Computed values

formula	symmetry	case	method	result
Al4S4TeSe	Cm	-4.5% biaxial strain in the (100) plane	rVV10	theoretical E_g (direct) 0.894 eV
SrPdF6	Fm-3m	+1% biaxial strain in the (001) plane	DFT-PBEsol	theoretical E_g (direct) 2.100 eV
Sr2La2O2S3	C2/m, no. 12	-	DD-r²SCANH+SOC	theoretical E_g (direct) 4.205 eV
BaSrZr2O6	Imm2	-	HSE12	theoretical E_g (direct) 5.587 eV
ZrSn2S5Se	P3m1	-	HSE06+D3(BJ)	theoretical E_g (direct) 1.840 eV; harmonic mean of the directional hole effective masses 0.630 m₀; shear modulus (VRH average) 28.23 GPa; Young's modulus (Voigt–Reuss–Hill average) 69.60 GPa; elastic constant C11 143.7 GPa; elastic constant C12 34.67 GPa
KIn4I5	I4/m, no. 87	-	SG4	theoretical E_g (direct) 1.605 eV
LiGaF4	Cmmm, no. 65	-	DFT-HSE06	theoretical E_g (direct) 8.047 eV
Ba4P2O	Cmce, no. 64	(001) in-plane biaxial strain of -0.5%	DFT-PBEsol	theoretical E_g (direct) 0.923 eV
KYS2	P-3m1, no. 164	-	DFT-HSE06	theoretical E_g (direct) 4.083 eV; median of the optical transition energies 7.494 eV
silicon(IV) selenide	I-42d, no. 122	external pressure of 1.5 GPa	DD-RSH-CAM	theoretical E_g (direct) 3.514 eV
AuGaSiSe4	I-4, no. 82	-	DFT-HSE06	theoretical E_g (direct) 2.142 eV
ZrTiTe4Br4	C2, no. 5	-	r²SCANh	theoretical E_g (direct) 0.933 eV